DFT results

formula & space group & system & method & remark & vacuum work function [eV] \\
\hline
cubic ZnNiHfMg & F-43m, no. 216 & (110) slab, t$_{film}$ = 6.7 Å & r²SCAN & - & 4.09 \\
SrSn2Ge2 & - & (11-20) film, about 10 Å thick (on the ordered crystal's own axes), with In for the outermost Sn & GGA-PBEsol & - & 3.64 \\
TaW6 & I4/mmm & (101) surface, 9.4 Å film & optB86b-vdW & - & 4.30 \\
orthorhombic InMg$_{2}$Ba$_{6}$ & Fmmm, no. 69 & (110) slab, t$_{film}$ = 11.2 Å & r²SCAN & - & 2.40 \\
tetragonal VTe$_{4}$ & P4/mcc, no. 124 & (100) slab, t$_{film}$ = 6.4 Å & HSE06 & - & 4.94 \\
Sr2IrZn & R3m & (11-20) surface, 19.5 Å film & HLE17 & - & 3.08 \\
tetragonal Ga$_{3}$PdSc$_{4}$ & P4/mmm, no. 123 & (110) slab, t$_{film}$ = 11.7 Å & GGA-PBEsol & - & 3.88 \\
NiCuAl2 & P4/mmm & (110) surface, 6.1 Å film & SCAN+rVV10 & doubtful & 4.83 \\
tetragonal Fe$_{2}$V$_{3}$ & P4/mmm, no. 123 & (110) slab, t$_{film}$ = 6.1 Å & GGA-PBEsol & - & 4.67 \\
Ta2MoN3 & P-62m & (10-11) surface, 9.7 Å film & r2SCAN+SOC & - & 4.01 \\
orthorhombic PdRhHf$_{4}$ & Cmmm, no. 65 & (100) slab, t$_{film}$ = 9.2 Å & HSE06 & - & 3.93 \\
TiCoGa2 & - & (001) film, about 9 Å thick (on the ordered crystal's own axes) & r²SCAN & - & 4.36 \\
orthorhombic Rh$_{2}$B & Pnma, no. 62 & (010) slab, t$_{film}$ = 5.7 Å & GGA-PBEsol & - & 5.14 \\
InAgSr$_{3}$ & - & (001) surface slab, ~11 Å slab cut parallel to the {110} planes of the tetragonal parent structure & HSE06 & - & 2.94 \\
Ti4NiGaN2 & P-6m2 & (11-20) surface, 5.9 Å film & LDA & - & 3.31 \\
tetragonal PtMgBaGe$_{2}$ & I-4m2, no. 119 & (100) slab, t$_{film}$ = 8.8 Å & SG4 & - & 3.17 \\
cubic AlCuCoTa & F-43m, no. 216 & (110) slab, t$_{film}$ = 6.3 Å & WC & - & 4.45 \\
tetragonal NiTa$_{8}$ & I4/mmm, no. 139 & (110) slab, t$_{film}$ = 6.7 Å & optB88-vdW & - & 4.53 \\
VMoC & P3m1 & (11-20) surface, 7.4 Å film & GGA-PBEsol & - & 3.94 \\
tetragonal Rh$_{3}$Ir & I4/mmm, no. 139 & (100) slab, t$_{film}$ = 3.8 Å & rev-vdW-DF2 & - & 5.44 \\
orthorhombic GaMg & Cmcm, no. 63 & (010) slab, t$_{film}$ = 9.8 Å & GGA-PBEsol & - & 3.70 \\
MnPd2Ga & - & (100) film, about 8 Å thick ({110} on the underlying tetragonal axes), with Al for the outermost Ga & GGA-PBEsol & - & 4.49 \\
Ti3MoCu2 & P4/mmm & (110) surface, 8.9 Å film & r²SCAN & - & 4.41 \\
tetragonal NiMnP & P4/nmm, no. 129 & (001) slab, t$_{film}$ = 11.6 Å & r²SCAN & - & 3.65 \\
Ta3In & P4/mmm & (110) surface, 7.2 Å film & r2SCAN+D3(BJ) & - & 4.74 \\
tetragonal Au$_{3}$BaGe & I4mm, no. 107 & (100) slab, t$_{film}$ = 7.1 Å & HSE06 & - & 3.48 \\
Al$_{3}$V$_{2}$ & - & (100) surface slab, parent-cubic {310} orientation, thickness of about 9 Å, with replacement of the outermost aluminum by gallium & HSE06 & - & 3.95 \\
hexagonal Cu$_{3}$Zr & P6$_{3}$/mmc, no. 194 & (0001) slab, t$_{film}$ = 8.4 Å & r2SCAN+SOC & - & 4.28 \\
monoclinic CuHf$_{2}$Ge & P2$_{1}$/m, no. 11 & (010) slab, t$_{film}$ = 5.6 Å & HSE06 & - & 3.80 \\
ScTi2Zn6 & P6/mmm & (10-10) surface, 12.7 Å film & rev-vdW-DF2 & - & 4.58 \\
monoclinic Pt$_{4}$Co$_{3}$Fe$_{2}$ & C2/m, no. 12 & (001) slab, t$_{film}$ = 7.5 Å & r²SCAN & - & 4.31 \\
Sr2Pd & I4/mcm & (100) surface, 11.1 Å film & HISS & - & 2.36 \\